Computed values

monoclinic AlNb in No. 11, lattice fixed to that of VAl | r2SCAN | near-Fermi-level density of states (DOS, window half-width ≈ 0.2 eV): 0.549 states/eV per atom | mean Fermi velocity ⟨vF⟩: 4.293 10⁵ m/s | ħω_p (directional average): 5.245 eV | directionally averaged resistivity–mean free path product: 9.910 10⁻¹⁶ Ω m²
Co2Al2Ge in P-3m1 | MACE-MPA-0 (machine-learned potential) | lowest zone-centre optic mode frequency (negative when imaginary): 139.2 1/cm
Ga3N2As in I-4m2 | WC | near-Fermi-level density of states (DOS, window half-width ≈ 0.2 eV): 0.103 states/eV per atom
rhombohedral In5As2Sb3 in No. 160 | r²SCAN+SOC | heat of formation: -0.3 eV per atom